DFT results

Task: estimate the DD-r2SCANH with spin-orbit coupling result for Mg2Ga2O5 (P2_1).
Answer: DD-r2SCANH minimum direct gap minus fundamental gap 0.08 eV

Task: estimate the DD-r2SCANH result for KCl3 (P-3c1).
Answer: DD-r2SCANH minimum direct gap minus fundamental gap 0.00 eV